Simulation summary

## InGaTe [P3m1]
HSE results
calculated band gap: 0.00 eV

## Ba3InN [Imma]
rev-vdW-DF2 results
magnetic moment: 0.00 μB per atom

## SbS2 [C2/m]
HSE06, on the structure from r2SCAN+rVV10, of the electrons alone, at long wavelengths results
birefringence in HSE06: 0.908
refractive index in HSE06: 3.163

## La2Cu15Al2 [R-3m]
r2SCAN with the coupling to phonons results
Sommerfeld coefficient γ in r2SCAN, with any correction for spin-orbit coupling: 37.27 mJ/(mol K²)